Simulation summary

At the GGA-PBEsol level, InMoO4F (space group C2/m, no. 12) (under uniaxial strain of -1.5% in the [001] direction) shows a strain energy of 0.152 meV/atom and a uniaxial stress σ (positive in tension) of -0.166 GPa.
At the PET-OMat-S (machine-learned potential) level, ScGaAlN3 (space group P3m1, no. 156) (under uniaxial strain of +0.5% in the [1-100] direction) shows a strain energy of 0.271 meV/atom and a uniaxial stress σ (positive in tension) of 1.688 GPa.
At the GGA-PBEsol level, Mg2SiO4 (dimagnesium silicate) (space group P-3m1, no. 164) (under uniaxial strain of +1.2% in the [1-100] direction) shows a strain energy of 0.602 meV/atom and a uniaxial stress σ (positive in tension) of 1.503 GPa.
According to GGA-PBEsol, BeZn3S4 (space group P-43m, no. 215) (under uniaxial strain of +1.6% in the [001] direction) has a strain energy of 0.962 meV/atom and a uniaxial stress σ (positive in tension) of 1.168 GPa.
At the r2SCAN meta-GGA level, In3GaP3As (space group Amm2, no. 38) ((001)-plane biaxial strain: +1%) shows a strain energy of 1.518 meV/atom and an average in-plane stress (σxx + σyy)/2 (tensile > 0) of 0.963 GPa.
At the MACE-MPA-0 (machine-learned potential) level, NiAs-type IrSn (space group P63/mmc) (+1% biaxial strain in the (11-20) plane) shows a strain energy of 2.517 meV/atom and an average in-plane stress (σxx + σyy)/2 (tensile > 0) of 1.985 GPa.
At the GFN1-xTB (tight binding) level, 4H-metallic silver (space group P6_3/mmc, no. 194) (under uniaxial strain of +1.2% in the [11-20] direction) shows a strain energy of 0.410 meV/atom and a uniaxial stress σ (positive in tension) of 0.621 GPa.
According to GGA-PBEsol, RbCdClBr2 (space group P2_1/m, no. 11) ((001)-plane biaxial strain: +1.5%) has a strain energy of 0.905 meV/atom and an average in-plane stress (σxx + σyy)/2 (tensile > 0) of 0.297 GPa.
According to DFT-LDA, wurtzite gallium mononitride (space group P6_3mc, no. 186) (+4.5% shear, axes [11-20] and [1-100]) has a strain energy of 7.984 meV/atom and a shear stress τ of 5.129 GPa.
According to rVV10, Ge3Ga3Sb3SeS2 (space group P31m, no. 157) (under uniaxial strain of +2% in the [11-20] direction) has a strain energy of 2.021 meV/atom and a uniaxial stress σ (positive in tension) of 1.187 GPa.
At the HSE06 hybrid DFT level, Ba2LiAuAs2 (space group P-6m2) (-1% biaxial strain in the (10-10) plane) shows a strain energy of 1.623 meV/atom and an average in-plane stress (σxx + σyy)/2 (tensile > 0) of -0.990 GPa.
At the r2SCAN meta-GGA level, Fr2NaGaCl5F (space group I4mm) (+3.6% shear strain between [110] and [001]) shows a strain energy of 1.894 meV/atom and a shear stress τ of 0.638 GPa.
At the rVV10 level, α-PbO (space group P4/nmm) (-0.8% uniaxial strain along [100]) shows a strain energy of 0.014 meV/atom and a uniaxial stress σ (positive in tension) of -0.028 GPa.
According to WC, zinc-blende GaAs (space group F-43m) (+4.5% uniaxial strain along [001], other dimensions held) has a strain energy of 15.16 meV/atom and a uniaxial stress σ (positive in tension) of 4.564 GPa.
At the WC level, 3R-copper indium oxide (+2.4% shear, axes [0001] and [1-100]) shows a strain energy of 0.345 meV/atom and a shear stress τ of 0.328 GPa.
At the GGA-PBEsol level, Mg3Zn2O5 (space group I4/mmm) (+1.8% shear strain between [001] and [100]) shows a strain energy of 1.108 meV/atom and a shear stress τ of 2.067 GPa.